DFT results

Calculations on Ru2NiGa3 (space group P4/mmm, #123) with PET-OMat-S (machine-learned potential) yield a highest phonon frequency at q = 0 for the cell used in the calculation of 244.0 cm^-1. With PET-OMAD-S (machine-learned potential), we obtain for HfPdPtAu (space group F222, #22) a highest phonon frequency at q = 0 for the cell used in the calculation of 177.2 cm^-1 and a ΔE_mix vs. I4/mmm HfPd2Au and I4/mmm HfPt2Au of -7.780 meV per atom. Calculations on MgZn3Si2O8 (space group Cm, #8) with SevenNet-0+D3(BJ) (machine-learned potential) yield a highest phonon frequency at q = 0 for the cell used in the calculation of 815.5 cm^-1. Calculations on CsLiSnBr4Cl2 (space group C2, #5) with r²SCAN yield a highest phonon frequency at q = 0 for the cell used in the calculation of 293.1 cm^-1 and a ΔE_mix vs. P312 CsLiSnCl6 and P312 CsLiSnBr6 of -0.766 meV per atom. Calculations on BeCd3Te4 (space group P-43m, #215) with Hartree-Fock+SOC yield a highest phonon frequency at q = 0 for the cell used in the calculation of 343.8 cm^-1. Calculations on orthorhombic zinc germanium nitride (space group Pna2_1, #33) with PBEsol yield a highest phonon frequency at q = 0 for the cell used in the calculation of 760.8 cm^-1. With r²SCAN+D3(BJ)-ATM, we obtain for InGaP2 (space group Cmmm, #65) a highest phonon frequency at q = 0 for the cell used in the calculation of 384.8 cm^-1 and a ΔE_mix vs. P42/mnm GaP and P42/mnm InP of 17.91 meV per atom. Calculations on Ba2CaSnSeS3 (space group Pm, #6) with r²SCAN yield a highest phonon frequency at q = 0 for the cell used in the calculation of 224.3 cm^-1. With r²SCAN, we obtain for Y3In3Bi2O14 (space group C2, #5) a highest phonon frequency at q = 0 for the cell used in the calculation of 735.2 cm^-1. With PBEsol, we obtain for ZrPbTeSe6 (space group Cm) a highest phonon frequency at q = 0 for the cell used in the calculation of 221.6 cm^-1. With PET-OMAD-S (machine-learned potential), we obtain for Sc4Nb4Sn3Ge (space group I4mm, #107) a highest phonon frequency at q = 0 for the cell used in the calculation of 248.0 cm^-1. Calculations on Sc8SiC5 (space group I-4) with r²SCAN yield a highest phonon frequency at q = 0 for the cell used in the calculation of 600.5 cm^-1 and a ΔE_mix vs. I-43d Sc4C3 and I-43d Sc4Si3 of 116.9 meV per atom. Calculations on PbClBr (space group P3m1) with rVV10 yield a highest phonon frequency at q = 0 for the cell used in the calculation of 161.3 cm^-1. Calculations on NbTa2C3 (space group C2/m, #12) with PET-OMAD-S (machine-learned potential) yield a highest phonon frequency at q = 0 for the cell used in the calculation of 689.0 cm^-1. With r²SCAN, we obtain for Ga2BN2As (space group Imm2, #44) a highest phonon frequency at q = 0 for the cell used in the calculation of 790.7 cm^-1. With HSE06, we obtain for LiCuS (space group Cmcm) a highest phonon frequency at q = 0 for the cell used in the calculation of 360.3 cm^-1.